Simulation summary

* monoclinic ordered Sc$_{0.5}$In$_{0.5}$N(0 1 0) (C2/m), thickness t = 8.0 Å: HSEsol calculated band gap 0.58 eV
* tetragonal KNiFeAs$_2$(1 0 0) (I$\bar{4}$m2), thickness t = 7.6 Å: PBE (remark: doubtful) density of states within about 0.2 eV of the Fermi level 0.588 states/eV per atom
* Cs2PbSnI6 (P4/mmm): SevenNet-l3i5 (machine-learned potential) bulk modulus 20 GPa
* monoclinic SnSi$_2$O$_6$ (C2), In-for-Sn substitution, substitution level 1/4: PET-OMat-S (machine-learned potential) substitution energy 1.63 eV
* orthorhombic W$_2$MoSi$_6$(0 0 1) (Fmmm), thickness t = 13.6 Å: PBEsol density of states within about 0.2 eV of the Fermi level 0.414 states/eV per atom
* orthorhombic Li$_2$CuAgGa$_4$S$_8$ (Amm2): LDA (remark: doubtful) hole mass (harmonic mean over directions) 0.626 m_e
* monoclinic Te$_2$GeO$_6$(0 1 0) (P2$_1$/c), thickness t = 13.8 Å: PBE+D3 electron affinity 4.01 eV
* Sc5GaN6 (C2/m), (100) surface, 13.5 Å film: vdW-DF2 (remark: doubtful: it includes the strain energy of another functional's geometry) surface energy 1.11 J/m2